First-principles data

Formula; Case; Theory; Distance from O to N (the nearest N) [Å]; Stretching force constant between O and N (the nearest N) [eV/Å²]; Distance from O to Si (the nearest Si) [Å]; Stretching force constant between O and Si (the nearest Si) [eV/Å²]
β-Si3N4; interstitial oxygen atom (O_i), electrically neutral; HSE06; 1.49; 22.0; 1.79; 8.5